First-principles data

With r2SCAN+rVV10, we obtain for orthorhombic VMnIrNi (Pmmm) (+2% uniaxial strain along [100], other dimensions held) (remark: doubtful) a magnetization M of 0.60 μB per atom.

Calculations on trigonal VSn₂S₂Se₄ (P3m1) (on the lattice of TaSn2S2Se4) with r2SCAN+rVV10 yield a magnetization M of 0.11 μB per atom.

With mTASK, we obtain for monoclinic K₂CrOCl₅ (Cm) a magnetization M of 0.11 μB per atom.

Calculations on orthorhombic PtAsO₂F₆ (Cmmm) with r2SCAN+D3(BJ) yield a magnetization M of 0.10 μB per atom.

With DFT-LDA, we obtain for trigonal Pt₂Fe₇ (P-31m) a magnetization M of 2.15 μB per atom.

Measurements on Co0.25Ni0.75 (alloy, fcc, Fm-3m) find a saturation moment per atom of 0.876 μB (298 K). With GGA-PBEsol, we obtain for L12 Ni₃Co a magnetization M of 0.91 μB per atom.

With GGA-PBEsol, we obtain for VPd3 (Pm-3m) (+2.25% uniaxial strain along [111]) (remark: not the ground state; doubtful) a magnetization M of 0.30 μB per atom.

With BEEF-vdW, we obtain for tetragonal TaFeNi₂ (I4/mmm) a magnetization M of 0.46 μB per atom.

Calculations on rhombohedral Ti₃Mg₂ (R-3m) with HSE yield a magnetization M of 0.49 μB per atom.

With r²SCAN, we obtain for cubic Laves phase YbCo₂ (+1% biaxial strain in the (001) plane) a magnetization M of 0.99 μB per atom.

Calculations on orthorhombic MnFeInGa (Pmmm) (-1% biaxial strain in the (010) plane) with GGA-PBEsol yield a magnetization M of 1.15 μB per atom.

With MS0, we obtain for rhombohedral NiRhF₆ (R-3) a magnetization M of 0.38 μB per atom.